First-principles data

compound & case & functional & remark & result \\
\hline
(101̄0) facet of LaCl₃ & ligand transfer Cl* + H(Me2amd) → Me2amd* + HCl (Me2amd = N,N'-dimethylacetamidinate), which hands Me2amd to a top La atom (originally bonded to 8 Cl), cell area 1.96 nm² & r2SCAN+rVV10 & not checked against measurements & reactant adsorption energy before reaction (negative means binding) -1.50 eV; ΔE (separated reactants → separated products) 0.53 eV; ΔE_rxn (separated reactants → adsorbed products, before desorption) 0.33 eV; product desorption energy 0.20 eV \\
fivefold-coordinated site on ScF₃(100) & ligand transfer F* + SOCl2 → Cl* + SOFCl, which hands Cl to a top Sc atom (originally bonded to 5 F), cell area 1.62 nm² & ωB97M-V//r2SCAN+rVV10 & not checked against measurements & reactant adsorption energy before reaction (negative means binding) -1.31 eV; ΔE (separated reactants → separated products) -0.17 eV; ΔE_rxn (separated reactants → adsorbed products, before desorption) -0.87 eV; product desorption energy 0.69 eV \\
amorphous AlOF & ligand transfer F* + HCOOH → HCOO* + HF, which hands HCOO to a top Al atom (originally bonded to 4 F and 2 O), cell area 1.39 nm² & rev-vdW-DF2//r2SCAN+rVV10 & not checked against measurements; one site of one small amorphous model; other bonds change too; the starting site has a lower form & reactant adsorption energy before reaction (negative means binding) -1.86 eV; ΔE_rxn (separated reactants → adsorbed products, before desorption) -0.17 eV \\
otherwise clean GaAs(110) surface & reaction H2(g) + Cl* → H* + HCl(g) (exchange with a surface group; the molecule's H atom bonds to the surface group's Cl atom, and the rest of the molecule stays on the surface) at a surface Ga atom, co-adsorbed H on an adjacent As, slab supercell with 1.35 nm² surface area per side & rev-vdW-DF2//r2SCAN+rVV10 & not checked against measurements & reactant adsorption energy (negative if bound) -0.08 eV; energy of the separated products relative to the separated reactants 1.11 eV \\
fluorinated C-type Y₂O₃(111), 9.3 F per nm² & etch step *YF2 + HF(g) → *YF2-F + H (on 1 O) (HF splitting its H-F bond), r(Y–O) 2.20, 2.22, 2.28 and 2.33 Å, r(Y–F) 2.29 and 2.38 Å in the initial state, 1.94 nm² cell & RPBE//r2SCAN+rVV10 & not checked against measurements; the surface has many forms, and lower ones may exist & E_ads of the reactant (negative if bound) -0.46 eV; energy change on forming the product from the separated reactants -1.01 eV \\
chlorinated α-Al2O3(0001), with 5.1 terminal Cl and 5.1 bridging OH per nm² & reaction O-H* + SiH3(NiPr2) → O-SiH3* + HNiPr2 (first ligand exchange), 1.37 nm² cell & rev-vdW-DF2//r2SCAN+rVV10 & not checked against measurements & reactant adsorption energy (negative if bound) -0.29 eV; energy of the separated products relative to the separated reactants 0.42 eV; E_rxn at the most stable site found (separated products vs. separated reactants) 0.25 eV \\
uncovered Pt(111) surface & reaction Ni(CO)4 → Ni(CO)3* + CO* (dissociative adsorption), surface supercell of 1.07 nm² & RPBE//r2SCAN+rVV10 & not checked against measurements; its electronic state is in doubt & reactant adsorption energy (negative if bound) -1.19 eV; E(product) − E(separated reactants) -1.52 eV; E(product, best site found) − E(separated reactants) -1.59 eV \\
β-Si₃N₄(0001) slab with 6.0 NH₂ and 6.0 NH surface sites per nm² & reaction N-WF3(NH2)2* + NH3 → N-WF2(NH2)3* + HF (co-reactant's ligand exchange; following N-H* + WF6 → N-WF5* + HF and then N-WF5* + NH3 → N-WF4(NH2)* + HF and then N-WF4(NH2)* + NH3 → N-WF3(NH2)2* + HF; the grafted W is bonded to one N of the surface; one surface proton has also moved), simulation cell of area 1.50 nm² & r2SCAN+rVV10 & not checked against measurements; includes a rearrangement of the surface; other bonds change too & E_ads before reaction (negative = bound) -0.60 eV \\
clean m-WO₃(001) & etch step CF4(g) → CF3 (on 1 O) + F (on 1 W) (CF4 breaking its C-F bond), cell area 1.08 nm² & ωB97M-V//r2SCAN+rVV10 & not checked against measurements & reactant adsorption energy before reaction (negative means binding) -0.37 eV; energy of the product relative to the separated reactants -0.47 eV \\
amorphous SiO₂ presenting 1.4 free OH per nm² & ligand transfer O* + SOF2 → O-SOF* + F*, which hands F to a top Si atom (originally bonded to 4 O), cell area 1.45 nm² & r2SCAN+rVV10 & not checked against measurements; one patch of a glass that a learned potential made; the site is in a strained three-membered ring; the surface is metastable, as it has a lower form & reactant adsorption energy before reaction (negative means binding) -0.50 eV; energy of the product relative to the separated reactants -1.97 eV \\
hydroxylated monoclinic HfO2(-111), with 2.3 terminal OH and 2.3 bridging OH per nm² & reaction O-H* + GaCl3 → O-GaCl2* + HCl (first ligand exchange), 1.31 nm² cell & rev-vdW-DF2//r2SCAN+rVV10 & not checked against measurements & E_ads before reaction (negative = bound) -2.34 eV; reaction energy with reactants and products at infinite separation -1.07 eV; energy of the adsorbed products relative to the separated reactants, prior to desorption -1.59 eV; desorption energy of the gas-phase product 0.53 eV \\
fivefold-coordinated site on the α-AlF₃ (011̄2) surface & ligand transfer F* + SiBr4 → Br* + SiFBr3, which hands Br to a top Al atom (originally bonded to 5 F), cell area 1.92 nm² & RPBE//r2SCAN+rVV10 & not checked against measurements & reactant adsorption energy before reaction (negative means binding) 0.94 eV; ΔE_rxn (separated reactants → adsorbed products, before desorption) 1.21 eV \\
otherwise H-covered cubic SiC(001)-2×1 (3C polytype) & reaction BH3(g) → BH2* + H* (dissociative adsorption) at the two atoms of one dimer (bare Si and bare Si), surface supercell of 1.52 nm² & RPBE//r2SCAN+rVV10 & not checked against measurements & reactant adsorption energy (negative if bound) -1.35 eV; E(product) − E(separated reactants) -2.79 eV \\
otherwise H-covered Si(001)-2×1 & reaction P(SiH3)3(g) → P(SiH3)2* + SiH3* (dissociative adsorption) at neighbouring atoms of two dimers in one row (bare Si and bare Si), 2.36 nm² cell & rev-vdW-DF2//r2SCAN+rVV10 & not checked against measurements & reactant adsorption energy (negative if bound) -1.58 eV; E(product) − E(separated reactants) -2.83 eV \\
bare AlN(10-10) & etch step NF3(g) → 3 F (each on 1 Al) + N (on 1 Al and 1 N), with the surface's Al-N formed, and Al-N, Al-N and Al-N parted (NF3 breaking its N-F bond), 0.93 nm² cell & RPBE//r2SCAN+rVV10 & not checked against measurements; crowded by its periodic images & E_ads of the reactant (negative if bound) 0.09 eV; energy change on forming the product from the separated reactants -9.90 eV \\
bare Ge(001)-2×1 surface & reaction H2Se(g) → SeH* + H* (dissociative adsorption) at the two atoms of one dimer (bare Ge and bare Ge), surface supercell of 2.56 nm² & r2SCAN+rVV10 & not checked against measurements & reactant adsorption energy (negative if bound) -0.87 eV; E(product) − E(separated reactants) -1.95 eV \\
TiN(111) terminated by a full NH layer at the next N lattice sites & reaction N-H* + BCl3 → N-BCl2* + HCl (first ligand exchange), surface supercell of 0.93 nm² & rev-vdW-DF2//r2SCAN+rVV10 & not checked against measurements; that state lies past the path's highest saddle & reactant adsorption energy (negative if bound) -0.94 eV \\
GaN(101̄0) with every surface Ga capped by one NH₂ and every surface N by one H & reaction NH2* + MeOH → OMe* + NH3 (surface group's replacement), simulation cell of area 0.99 nm² & rev-vdW-DF2//r2SCAN+rVV10 & not checked against measurements & E_ads before reaction (negative = bound) -0.61 eV; reaction energy with reactants and products at infinite separation -0.44 eV; energy of the adsorbed products relative to the separated reactants, prior to desorption -0.62 eV; desorption energy of the gas-phase product 0.18 eV \\
clean InP(001)-2×4 with mixed dimers & reaction NH3(g) → NH2* + H* (dissociative adsorption; NH2 goes to the In atom and H to the P atom) at the two atoms of one dimer (bare In and bare P), 2.77 nm² cell & HSE06-D3(BJ)//r2SCAN+rVV10 & not checked against measurements & E_ads before reaction (negative = bound) -0.84 eV; E(product) − E(separated reactants) -0.08 eV \\
hydroxylated monoclinic ZrO2(-111), with 4.5 bridging OH per nm² & reaction O-Ti(OiPr)3* + H2O → O-Ti(OH)(OiPr)2* + iPrOH (co-reactant's ligand exchange; following O-H* + Ti(OiPr)4 → O-Ti(OiPr)3* + iPrOH; the grafted Ti is bonded to two O of the surface), 1.33 nm² cell & RPBE//r2SCAN+rVV10 & not checked against measurements & E_ads before reaction (negative = bound) -0.20 eV; reaction energy with reactants and products at infinite separation -0.03 eV; ΔE from infinitely separated reactants to infinitely separated products for the best of the sites tested -0.50 eV; energy of the adsorbed products relative to the separated reactants, prior to desorption 0.86 eV; desorption energy of the gas-phase product -0.89 eV \\
Si0.5Ge0.5(100)-(2×1), with one H on each dimer atom & etch step (*Ge)(*Si)(*SiH)GeH + HF(g) → (*Ge)(*SiH)GeHF + *SiH (HF breaking the Ge-Si back bond), at the Ge that starts bonded to H at 1.54, Si at 2.40, Si at 2.46 and Ge at 2.44 Å, whose 2.40 Å bond breaks, 1.22 nm² cell & RPBE//r2SCAN+rVV10 & not checked against measurements; one random arrangement of the alloy & E_ads of the reactant (negative if bound) 0.04 eV; energy change on forming the product from the separated reactants 0.52 eV \\
hydroxylated (110) face of rutile SnO₂ with 4.7 terminal OH and 4.7 bridging OH per nm² & reaction O-SnBr3* + H2O → O-SnBr2(OH)* + HBr (co-reactant's ligand exchange; following O-H* + SnBr4 → O-SnBr3* + HBr; the grafted Sn is bonded to one O and one OH of the surface), surface supercell of 1.29 nm² & ωB97M-V//r2SCAN+rVV10 & not checked against measurements; sensitive to the slab's thickness & reactant adsorption energy (negative if bound) -0.60 eV; energy of the separated products relative to the separated reactants 0.49 eV; ΔE_rxn from the separated reactants to the adsorbed products, prior to desorption 0.23 eV; desorption energy of the gaseous product 0.26 eV \\
(2×1) phase of Cl-covered Ge(001) & reaction BH3(g) + Cl* → BH2* + HCl(g) (exchange with a surface group; the two bonds swap partners) at a surface Sn atom next to Ge, surface supercell of 2.56 nm² & RPBE//r2SCAN+rVV10 & not checked against measurements & reactant adsorption energy (negative if bound) 0.29 eV; energy of the separated products relative to the separated reactants 0.37 eV \\
a-Si₂N₂O (1.7 NH₂ nm⁻², 3.4 OH nm⁻², 3.4 NH nm⁻²) & etch step (*N)(*O)2Si(NH2) + HF(g) → (*N)(*O)2SiF + NH3(g) (HF replacing NH2, with a neighbouring group of the surface as the proton's relay), central Si with r(Si–O) = 1.63, 1.64 Å and r(Si–N) = 1.71, 1.72 Å before reaction, scissile bond 1.71 Å, A_cell = 1.18 nm² & rev-vdW-DF2//r2SCAN+rVV10 & not checked against measurements; one patch of a glass that a learned potential made; one site of one small amorphous model; the surface is metastable, as it has a lower form & E_ads of the reactant (negative if bound) -0.94 eV \\